HSE run on alpha-quartz SiO₂ (P3₂21), B-Cu pair (B_Si–Cuᵢ), charge -1, spin 1/2, about C2 symmetry, nucleus: Cu with 2 O at 2.07 Å and 1 Si at 2.34 Å, part of the defect and with the most spin (remark: not checked against measurements; this charge is never the stable one) finished: ⁶³Cu quadrupole coupling constant C_Q = -31.0 MHz, asymmetry parameter of the electric-field-gradient (EFG) tensor = 0.86
HSE run on sinoite (Si₂N₂O), Cu dopant on a Si site, charge 0, spin 3/2, about C1 symmetry, nucleus: Cu with 1 O at 1.81 Å and 3 N at 1.87 to 1.89 Å, part of the defect and with the most spin (remark: not checked against measurements) finished: ⁶³Cu quadrupole coupling constant C_Q = 50.7 MHz, asymmetry parameter of the electric-field-gradient (EFG) tensor = 0.38
PBEsol on HSE06 geometries run on sapphire (Al₂O₃), Cu interstitial, charge +2, spin 1/2, about Ci symmetry, nucleus: Cu with 6 O at 1.93 to 2.06 Å and 2 Al at 2.25 Å, part of the defect and with the most spin (remark: not checked against measurements) finished: ⁶³Cu quadrupole coupling constant C_Q = 100 MHz
HSE run on 4H-SiC (P6₃mc), Cu dopant on a Si site, 4H polytype, charge 0, spin 3/2, on the hexagonal site of Si, about C3v symmetry, nucleus: Cu with 4 C at 2.01 to 2.02 Å, part of the defect and with the most spin (remark: not checked against measurements) finished: ⁶³Cu quadrupole coupling constant C_Q = -2.71 MHz, asymmetry parameter of the electric-field-gradient (EFG) tensor = 0.00